At the N12 level, Ba<sub>2</sub>IrPtIn<sub>4</sub> (Amm2) (remark: doubtful) shows a DOS within ~0.2 eV of E<sub>F</sub> of 0.435 states/eV per atom.
At the PBEsol level, Ni<sub>2</sub>MnGa (I4/mmm) (at 10 GPa) (remark: doubtful: the average over energy may be far from the value at the Fermi level itself, and can even change the other way) shows a DOS within ~0.2 eV of E<sub>F</sub> of 0.470 states/eV per atom and a spin polarisation of the electronic states near the Fermi level of 0.07 %.
According to HISS, Pt<sub>3</sub>Ni<sub>4</sub>Cu (I4/mmm) (at 15 GPa) has a DOS within ~0.2 eV of E<sub>F</sub> of 0.329 states/eV per atom, a spin polarisation of the electronic states near the Fermi level of -35.01 % and a largest single-site spin moment (m<sub>max</sub>) of 0.944 μ_B.
According to PBEsol, Zr<sub>2</sub>Ti<sub>4</sub>GeAs<sub>2</sub> (Amm2) (+3% biaxial strain in the (001) plane, other dimensions held) (remark: doubtful: the average over energy may be far from the value at the Fermi level itself, and can even change the other way) has a DOS within ~0.2 eV of E<sub>F</sub> of 0.544 states/eV per atom.